Calculated properties

## ordered VMoS2Te1.5Se0.5 (Pm, No. 6)
vdW-DF-cx results
density of states within about 0.4 eV of the Fermi energy: 0.342 states/eV per atom
spin polarisation near the Fermi level: -27.92 %
largest atomic spin magnetic moment: 0.775 μB

## Sc6ZrS8 (Fm-3m, No. 225), neutral Sc vacancy, 30-atom cell
r2SCAN results
density of states within about 0.4 eV of the Fermi energy: 0.448 states/eV per atom